Relaxed structures from a DFT study of MoCl5 adsorbed on Si(111), with one Cl on each top Si atom

They can include metastable forms and reference structures, such as a clean host or a free molecule. Learned potentials proposed many of the starting structures, and made any amorphous part.

A slab (Cl14H9MoSi54, net moment 1 μB), relaxed in r2SCAN+rVV10 with the first 27 atoms held:
78
Lattice="11.531 0 0 -5.7655 9.9862 0 0 0 32" pbc="T T F"
H 1.921 1.11 5
H 5.765 1.11 5
H 9.609 1.11 5
H 0 4.439 5
H 3.843 4.439 5
H 7.687 4.439 5
H -1.922 7.767 5
H 1.921 7.767 5
H 5.765 7.767 5
Si 1.922 1.11 6.495
Si 5.766 1.11 6.495
Si 9.609 1.11 6.495
Si 0 4.438 6.495
Si 3.844 4.438 6.495
Si 7.687 4.438 6.495
Si -1.922 7.767 6.495
Si 1.922 7.767 6.495
Si 5.766 7.767 6.495
Si 0 0 7.28
Si 3.844 0 7.28
Si 7.687 0 7.28
Si -1.922 3.329 7.28
Si 1.922 3.329 7.28
Si 5.766 3.329 7.28
Si -3.844 6.657 7.28
Si 0 6.657 7.28
Si 3.844 6.657 7.28
Si 0 0 9.629
Si 3.845 -0.001 9.629
Si 7.687 -0.001 9.628
Si -1.921 3.329 9.628
Si 1.922 3.328 9.629
Si 5.766 3.329 9.628
Si -3.843 6.657 9.629
Si 0 6.657 9.628
Si 3.844 6.658 9.629
Si 0 2.219 10.416
Si 3.845 2.218 10.414
Si 7.689 2.218 10.412
Si -1.92 5.547 10.417
Si 1.922 5.548 10.414
Si 5.767 5.548 10.415
Si -3.842 8.876 10.414
Si 0.001 8.875 10.417
Si 3.844 8.876 10.416
Si 0 2.219 12.771
Si 3.846 2.216 12.769
Si 7.69 2.218 12.766
Si -1.919 5.547 12.773
Si 1.922 5.548 12.768
Si 5.769 5.548 12.77
Si -3.841 8.875 12.77
Si 0.002 8.874 12.773
Si 3.844 8.877 12.771
Si 1.923 1.108 13.538
Si 5.77 1.108 13.538
Si 9.61 1.109 13.544
Si 0.004 4.437 13.545
Si 3.846 4.437 13.531
Si 7.691 4.435 13.538
Si -1.92 7.766 13.544
Si 1.925 7.765 13.545
Si 5.767 7.767 13.538
Cl 1.919 1.111 15.6
Cl 5.775 1.114 15.599
Cl 9.602 1.114 15.605
Cl 0.01 4.437 15.607
Cl 3.825 4.449 15.596
Cl 7.688 4.428 15.599
Cl -1.923 7.768 15.606
Cl 1.928 7.759 15.607
Cl 5.763 7.769 15.6
Cl 3.842 2.052 18.445
Cl 5.906 5.634 18.445
Cl 6.869 2.693 18.785
Cl 2.958 4.947 19.162
Mo 4.941 3.804 19.353
Cl 5.101 3.713 21.54

A slab (Cl14H9MoSi54, net moment 1 μB), relaxed in r2SCAN+rVV10 with the first 27 atoms held:
78
Lattice="11.531 0 0 -5.7655 9.9862 0 0 0 32" pbc="T T F"
H 1.921 1.11 5
H 5.765 1.11 5
H 9.609 1.11 5
H 0 4.439 5
H 3.843 4.439 5
H 7.687 4.439 5
H -1.922 7.767 5
H 1.921 7.767 5
H 5.765 7.767 5
Si 1.922 1.11 6.495
Si 5.766 1.11 6.495
Si 9.609 1.11 6.495
Si 0 4.438 6.495
Si 3.844 4.438 6.495
Si 7.687 4.438 6.495
Si -1.922 7.767 6.495
Si 1.922 7.767 6.495
Si 5.766 7.767 6.495
Si 0 0 7.28
Si 3.844 0 7.28
Si 7.687 0 7.28
Si -1.922 3.329 7.28
Si 1.922 3.329 7.28
Si 5.766 3.329 7.28
Si -3.844 6.657 7.28
Si 0 6.657 7.28
Si 3.844 6.657 7.28
Si 0.001 0 9.629
Si 3.844 0 9.628
Si 7.688 0 9.628
Si -1.921 3.329 9.628
Si 1.922 3.329 9.628
Si 5.766 3.329 9.629
Si -3.844 6.657 9.629
Si 0 6.657 9.628
Si 3.844 6.657 9.629
Si 0.001 2.219 10.417
Si 3.844 2.219 10.414
Si 7.689 2.219 10.414
Si -1.921 5.547 10.415
Si 1.923 5.547 10.415
Si 5.766 5.548 10.417
Si -3.843 8.876 10.415
Si 0.001 8.876 10.413
Si 3.845 8.876 10.415
Si 0.002 2.221 12.774
Si 3.843 2.22 12.768
Si 7.689 2.22 12.769
Si -1.921 5.546 12.769
Si 1.923 5.545 12.769
Si 5.766 5.547 12.773
Si -3.843 8.876 12.77
Si 0 8.874 12.767
Si 3.845 8.875 12.771
Si 1.924 1.108 13.541
Si 5.766 1.109 13.531
Si 9.611 1.109 13.538
Si 0.001 4.44 13.546
Si 3.845 4.438 13.544
Si 7.689 4.438 13.544
Si -1.921 7.764 13.538
Si 1.923 7.764 13.537
Si 5.767 7.766 13.543
Cl 1.929 1.109 15.604
Cl 5.764 1.12 15.596
Cl 9.613 1.113 15.602
Cl 0.002 4.449 15.607
Cl 3.844 4.433 15.605
Cl 7.691 4.435 15.605
Cl -1.909 7.761 15.597
Cl 1.917 7.754 15.599
Cl 5.768 7.769 15.606
Cl 1.978 9.888 18.444
Cl -1.921 9.872 18.49
Cl 0.007 7.333 18.677
Mo 0.05 9.5 19.479
Cl 5.771 1.671 20.295
Cl -0.031 8.717 21.567

A slab (Cl14H9MoSi54, net moment 1 μB), relaxed in r2SCAN+rVV10 with the first 27 atoms held:
78
Lattice="11.531 0 0 -5.7655 9.9862 0 0 0 32" pbc="T T F"
H 1.921 1.11 5
H 5.765 1.11 5
H 9.609 1.11 5
H 0 4.439 5
H 3.843 4.439 5
H 7.687 4.439 5
H -1.922 7.767 5
H 1.921 7.767 5
H 5.765 7.767 5
Si 1.922 1.11 6.495
Si 5.766 1.11 6.495
Si 9.609 1.11 6.495
Si 0 4.438 6.495
Si 3.844 4.438 6.495
Si 7.687 4.438 6.495
Si -1.922 7.767 6.495
Si 1.922 7.767 6.495
Si 5.766 7.767 6.495
Si 0 0 7.28
Si 3.844 0 7.28
Si 7.687 0 7.28
Si -1.922 3.329 7.28
Si 1.922 3.329 7.28
Si 5.766 3.329 7.28
Si -3.844 6.657 7.28
Si 0 6.657 7.28
Si 3.844 6.657 7.28
Si 0.001 -0.001 9.629
Si 3.844 -0.001 9.629
Si 7.688 -0.001 9.629
Si -1.921 3.329 9.628
Si 1.922 3.329 9.629
Si 5.765 3.329 9.629
Si -3.843 6.658 9.629
Si 0.001 6.657 9.628
Si 3.844 6.658 9.628
Si 0.001 2.218 10.415
Si 3.844 2.218 10.415
Si 7.688 2.219 10.414
Si -1.921 5.548 10.414
Si 1.923 5.548 10.415
Si 5.766 5.548 10.414
Si -3.843 8.876 10.418
Si 0 8.875 10.416
Si 3.845 8.876 10.416
Si 0.001 2.218 12.771
Si 3.844 2.218 12.771
Si 7.688 2.215 12.768
Si -1.92 5.548 12.768
Si 1.923 5.549 12.77
Si 5.765 5.548 12.768
Si -3.843 8.875 12.774
Si 0 8.874 12.771
Si 3.845 8.874 12.771
Si 1.923 1.109 13.544
Si 5.767 1.106 13.539
Si 9.611 1.107 13.539
Si 0.002 4.437 13.538
Si 3.844 4.437 13.538
Si 7.688 4.436 13.531
Si -1.921 7.765 13.546
Si 1.923 7.768 13.544
Si 5.767 7.765 13.546
Cl 1.924 1.112 15.606
Cl 5.776 1.106 15.6
Cl 9.604 1.107 15.6
Cl 0.001 4.443 15.6
Cl 3.847 4.442 15.6
Cl 7.689 4.46 15.596
Cl -1.921 7.76 15.607
Cl 1.924 7.775 15.606
Cl 5.769 7.76 15.607
Cl 5.614 3.236 18.457
Cl -1.777 3.256 18.456
Cl 7.696 0.946 18.784
Cl 7.674 5.457 19.162
Mo 7.684 3.169 19.358
Cl 7.686 2.983 21.544

A slab (Cl14H9MoSi54, net moment 1 μB), relaxed in r2SCAN+rVV10 with the first 27 atoms held:
78
Lattice="11.531 0 0 -5.7655 9.9862 0 0 0 32" pbc="T T F"
H 1.921 1.11 5
H 5.765 1.11 5
H 9.609 1.11 5
H 0 4.439 5
H 3.843 4.439 5
H 7.687 4.439 5
H -1.922 7.767 5
H 1.921 7.767 5
H 5.765 7.767 5
Si 1.922 1.11 6.495
Si 5.766 1.11 6.495
Si 9.609 1.11 6.495
Si 0 4.438 6.495
Si 3.844 4.438 6.495
Si 7.687 4.438 6.495
Si -1.922 7.767 6.495
Si 1.922 7.767 6.495
Si 5.766 7.767 6.495
Si 0 0 7.28
Si 3.844 0 7.28
Si 7.687 0 7.28
Si -1.922 3.329 7.28
Si 1.922 3.329 7.28
Si 5.766 3.329 7.28
Si -3.844 6.657 7.28
Si 0 6.657 7.28
Si 3.844 6.657 7.28
Si 0.001 0 9.629
Si 3.845 0 9.628
Si 7.687 0 9.629
Si -1.921 3.329 9.629
Si 1.923 3.328 9.628
Si 5.765 3.328 9.629
Si -3.843 6.657 9.629
Si 0 6.658 9.628
Si 3.844 6.657 9.628
Si 0.002 2.219 10.416
Si 3.844 2.218 10.417
Si 7.688 2.219 10.415
Si -1.92 5.548 10.416
Si 1.922 5.547 10.413
Si 5.766 5.547 10.415
Si -3.842 8.877 10.414
Si 0 8.876 10.417
Si 3.845 8.876 10.414
Si 0.002 2.22 12.771
Si 3.843 2.217 12.773
Si 7.687 2.218 12.77
Si -1.92 5.548 12.772
Si 1.922 5.547 12.767
Si 5.765 5.545 12.77
Si -3.842 8.877 12.768
Si -0.001 8.876 12.773
Si 3.842 8.877 12.769
Si 1.922 1.107 13.545
Si 5.767 1.109 13.544
Si 9.611 1.11 13.538
Si 0.003 4.438 13.544
Si 3.842 4.437 13.539
Si 7.69 4.437 13.538
Si -1.923 7.766 13.546
Si 1.921 7.765 13.539
Si 5.766 7.766 13.531
Cl 1.92 1.102 15.607
Cl 5.771 1.111 15.606
Cl 9.616 1.112 15.6
Cl 0.012 4.443 15.606
Cl 3.84 4.444 15.6
Cl 7.695 4.44 15.6
Cl -1.928 7.766 15.607
Cl 1.927 7.758 15.6
Cl 5.789 7.778 15.596
Cl 5.784 5.386 18.448
Cl 3.721 8.976 18.448
Cl 2.759 6.036 18.79
Cl 6.673 8.284 19.142
Mo 4.69 7.145 19.351
Cl 4.541 7.059 21.538

A slab (Cl14H9MoSi54, net moment 1 μB), relaxed in r2SCAN+rVV10 with the first 27 atoms held:
78
Lattice="11.531 0 0 -5.7655 9.9862 0 0 0 32" pbc="T T F"
H 1.921 1.11 5
H 5.765 1.11 5
H 9.609 1.11 5
H 0 4.439 5
H 3.843 4.439 5
H 7.687 4.439 5
H -1.922 7.767 5
H 1.921 7.767 5
H 5.765 7.767 5
Si 1.922 1.11 6.495
Si 5.766 1.11 6.495
Si 9.609 1.11 6.495
Si 0 4.438 6.495
Si 3.844 4.438 6.495
Si 7.687 4.438 6.495
Si -1.922 7.767 6.495
Si 1.922 7.767 6.495
Si 5.766 7.767 6.495
Si 0 0 7.28
Si 3.844 0 7.28
Si 7.687 0 7.28
Si -1.922 3.329 7.28
Si 1.922 3.329 7.28
Si 5.766 3.329 7.28
Si -3.844 6.657 7.28
Si 0 6.657 7.28
Si 3.844 6.657 7.28
Si 0 0 9.627
Si 3.844 0 9.629
Si 7.688 0 9.629
Si -1.921 3.328 9.629
Si 1.922 3.328 9.628
Si 5.766 3.329 9.629
Si -3.844 6.657 9.629
Si 0 6.657 9.628
Si 3.845 6.657 9.628
Si 0.001 2.218 10.415
Si 3.845 2.219 10.417
Si 7.688 2.218 10.416
Si -1.921 5.547 10.415
Si 1.923 5.547 10.412
Si 5.766 5.547 10.417
Si -3.843 8.877 10.414
Si 0.001 8.876 10.414
Si 3.845 8.876 10.415
Si 0.002 2.217 12.771
Si 3.844 2.22 12.773
Si 7.689 2.218 12.772
Si -1.92 5.546 12.771
Si 1.924 5.547 12.765
Si 5.764 5.548 12.773
Si -3.845 8.877 12.769
Si 0.003 8.876 12.769
Si 3.846 8.876 12.77
Si 1.924 1.108 13.544
Si 5.766 1.108 13.541
Si 9.611 1.108 13.543
Si 0.004 4.437 13.536
Si 3.843 4.438 13.546
Si 7.688 4.437 13.539
Si -1.921 7.768 13.533
Si 1.925 7.765 13.536
Si 5.767 7.766 13.544
Cl 1.925 1.106 15.605
Cl 5.765 1.105 15.605
Cl 9.61 1.108 15.605
Cl 0.016 4.436 15.597
Cl 3.834 4.444 15.607
Cl 7.685 4.436 15.603
Cl -1.929 7.776 15.597
Cl 1.924 7.754 15.595
Cl 5.769 7.766 15.605
Cl -1.848 5.449 18.442
Cl 0.136 8.821 18.488
Cl 1.354 5.872 18.666
Mo -0.541 6.927 19.465
Cl -2.383 8.051 20.281
Cl 0.172 6.597 21.554
